First-principles data

When ScSnO2 in R-3m is calculated with r2SCAN meta-GGA, the mean atomic volume is 14.9 Å3/atom.

We ran r2SCAN meta-GGA on TiVC2 in Fd-3m and found that its mean atomic volume is 9.5 Å3/atom.

We ran r2SCAN meta-GGA on Ba2LuH3O2 in Cccm and found that its mean atomic volume is 16.6 Å3/atom.

When CuAlBPN4 in I-4 is calculated with r2SCAN+rVV10, the mean atomic volume is 8.5 Å3/atom.

We ran r2SCAN+rVV10 on CsLaSi2Te2O12 in P-3 and found that its mean atomic volume is 14.1 Å3/atom.

When Y3Cu5 in Cmcm is calculated with r2SCAN meta-GGA, the mean atomic volume is 19.1 Å3/atom.

When Hf4Sn2N3 in R-3m is calculated with r2SCAN meta-GGA, the mean atomic volume is 15.5 Å3/atom.

We ran r2SCAN meta-GGA on KBa2NbO4(O2) in C2/c and found that its mean atomic volume is 19.1 Å3/atom.

When TlBa2AgTe3 in Cmce is calculated with r2SCAN+rVV10, the mean atomic volume is 37.4 Å3/atom.

When Mo2AuN in P-3m1 is calculated with r2SCAN meta-GGA, the mean atomic volume is 13.3 Å3/atom.

We ran r2SCAN+rVV10 on MoSb2O6(SO4)2 in R-3 and found that its mean atomic volume is 12.1 Å3/atom.

We ran r2SCAN+rVV10 on RbReO4 in Pbcn and found that its mean atomic volume is 19.1 Å3/atom.